{"compound": "BaCdOS", "space_group": "P63mc", "system": "(11-20) surface, 4.2 Å film", "method": "DFT (PBEsol)", "conduction band minimum below the vacuum level [eV]": 2.17}